| formula | space group | case | method | result |
|---|---|---|---|---|
| TiCoNi2Al2 | Cmmm | - | hybrid DFT (HSE06) | electronic DOS in a window of about ±0.2 eV centered on the Fermi energy 0.344 states/eV per atom |
| Fe5Pt4Pd | P2/m | - | DFT (PBEsol) | electronic DOS in a window of about ±0.2 eV centered on the Fermi energy 0.634 states/eV per atom; spin polarisation near the Fermi level -37.36 %; polycrystalline shear modulus in the Voigt-Reuss-Hill approximation 107.7 GPa; isotropic Young's modulus in the Voigt–Reuss–Hill (VRH) scheme 279.0 GPa; largest atomic spin magnetic moment 2.922 μB; Poisson's ratio (Voigt–Reuss–Hill average) 0.295 |
| epsilon-ditungsten carbide | - | (11-20) slab, 7.8 Å film | DFT (PBEsol) | electronic DOS in a window of about ±0.2 eV centered on the Fermi energy 0.706 states/eV per atom |
| Zr3S2Se3Te | Cm | freestanding sheet, 2 layers | DFT (LDA) | electronic DOS in a window of about ±0.2 eV centered on the Fermi energy 0.137 states/eV per atom |